Crystal & Symmetry & Case & Theory & Remark & Result \\
\hline
AlN(10-10), with one F on each top Al and one H on each top N & - & etch step *Al + *NH + HCl(g) + H2O(g) → *Al-Cl + *NH-H + H2O(g) (HCl splitting its H-Cl bond over Al and NH, with H2O as the proton's relay), 0.93 nm² cell & r2SCAN+rVV10 & not checked against measurements & activation barrier (from the adsorbed state) 2.18 eV; transition-state energy (relative to the separated reactants) 1.04 eV; reverse barrier (from the adsorbed products) 0.14 eV \\
cubic tungsten & Im3̄m, no. 229 & Se substituting for W at the unstable stacking fault for 1/2[11̄1] slip on (110) & PBEsol on r2SCAN geometries & not checked against measurements & segregation energy (on the site nearest the fault plane, negative if bound) -1.142 eV \\
interstitial H in amorphous Ga-Zn oxide (Ga:Zn = 1:2) & - & mean over sites, Fermi level at the conduction band minimum, against ½H2 & HISS & a learned potential made the glass; not checked against measurements & formation energy (charge +1) 0.00 eV; formation energy (charge -1, counting only the hydride at -1) 0.21 eV \\
amorphous Si₃N₄ with 4.3×10¹⁴ cm⁻² NH₂ and 4.3×10¹⁴ cm⁻² NH & - & reaction C6H5S* + H* → PhSH at a full inhibitor layer of benzenethiol (bound by PhSH + NH2* → C6H5S* + NH3; 3.4 per nm²), supercell area of 1.16 nm² & transition-state theory on optB88-vdW//r2SCAN+rVV10 & r2SCAN+rVV10 missed its lab check on layers' densities and losses; from a constrained structure, not a true saddle; its edge-sharing tetrahedra may be unusually reactive; one patch of a glass that a learned potential made; the loss may only thin the layer; the slab has a lower form; with estimated vibrations & log10 of the net rate per site in s⁻¹, ignoring competing reactions (150 °C) -24.6; log10 of the net rate per site in s⁻¹, ignoring competing reactions (250 °C) -16.3; log10 of the net rate per site in s⁻¹, ignoring competing reactions (350 °C) -10.7; log10 of the net rate per site in s⁻¹, ignoring competing reactions (450 °C) -6.7 \\